First-principles data

Task: estimate the r²SCAN+U result for Y3VO6 [Cmc21].
Answer: ρ 5.13 g cm⁻³ and energy above the convex hull of competing phases 70 meV per atom

Q: What does r²SCAN give for Sc4As3Se [R-3m]?
A: The magnetic moment per atom is 0.00 Bohr magnetons per atom.

Q: What does r²SCAN+U give for Zn15V16SbO48 [P1]?
A: The cell volume per atom is 10.7 Å3/atom.

Q: What does r²SCAN give for Y4Ge5Si2 [C2221]?
A: The formation enthalpy is -0.73 eV/atom.

Q: What does r²SCAN+rVV10 give for Nd5CSe4 [I4/m]?
A: The cell volume per atom is 25.1 Å3/atom.

Q: What does the study of adsorption in HSE06+D4 (starting from r²SCAN's structures) give for a (11-1)-oriented surface of beryllium diphosphide [C2/c]?
A: The ΔE_ads of O (HSE06-D4) is -0.38 eV, the ΔE_ads of S (HSE06-D4) is -0.28 eV and the difference in adsorption energies ΔE_ads(O) − ΔE_ads(S) from D4-corrected HSE06 is -0.093 eV.

Task: estimate the r²SCAN result for MgCd3S4 [P-43m].
Answer: formation enthalpy -1.02 eV/atom

Q: What does r²SCAN+rVV10 give for Pd3S2 [R32]?
A: The formation enthalpy is -0.27 eV/atom.

Q: What does r²SCAN give for a (105)-oriented surface of ZrCo2B2 [I4/mmm] (spin-unpolarized)?
A: The surface energy per unit area is 2.89 J m⁻².

Task: estimate the r²SCAN result for the (001) surface of Ti2PtN [Cmcm].
Answer: work function 4.05 eV

Q: What does r²SCAN give for Hf3Pd12Cd [P4/mmm]?
A: The magnetic moment per atom is 0.00 Bohr magnetons per atom.

Task: estimate the r²SCAN+rVV10 result for the (120) surface of La5Ge3N [Pnma].
Answer: surface energy per unit area 1.05 J m⁻²

Q: What does r²SCAN give for TcFeSi [P3m1]?
A: The maximum magnetic moment on an individual atom is 2.74 μB, the volume magnetization μ_0M is 0.00 T, the abs(P(E_F)) is 0.00 % and the energy by which FM order is favored over the best competing order is -26 meV per magnetic atom.

Task: estimate the r²SCAN+rVV10 result for the (111) surface of Ru2VGe [Fm-3m].
Answer: surface energy per unit area 2.61 J m⁻²

Q: What does r²SCAN+rVV10 give for Zr3Tc2In [P4/mmm]?
A: The formation enthalpy is -0.46 eV/atom.

Q: What does r²SCAN+rVV10 give for Ag3TeS [P2_1/c]?
A: The cell volume per atom is 22.2 Å3/atom.

Q: What does r²SCAN give for LaMn2PN [Cmcm]?
A: The cell volume per atom is 15.6 Å3/atom.

Task: estimate the r²SCAN result for MnRhBe2 [Fm-3m].
Answer: formation enthalpy -0.49 eV/atom

Q: What does r²SCAN give for AgZnGaSe3 [I-42d]?
A: The cell volume per atom is 24.1 Å3/atom.

Experimentally, CsTmSiS4 (phase not stated) has a density of 4.12 g/cm³ (X-ray density, orthorhombic).
Q: What does r²SCAN give for CsTmSiS4 [P2_12_12_1]?
A: The ρ is 4.07 g cm⁻³ and the energy above the convex hull of competing phases is -28 meV per atom.

Q: What does HSE06 give for In2SeS2 [P61]?
A: The formation enthalpy is -0.66 eV/atom.

Q: What does HSE06 give for Mg3ZnTe4 [P-43m]?
A: The calculated minimum direct band gap is 2.77 eV and the calculated band gap including spin-orbit coupling is 2.48 eV.

Task: estimate the r²SCAN result for Ba15CaO4F24 [Cm].
Answer: bulk modulus K 57 GPa

Q: What does r²SCAN give for majindeite (Mg2Mo3O8)?
A: The shear elastic modulus is 84 GPa and the elastic modulus (E) is 217 GPa.